With DFT (PBE), we obtain for S4Ta3 [C2/m] (uniaxial strain ε = +1% along [100]) a calculated band-gap energy of 0.00 eV.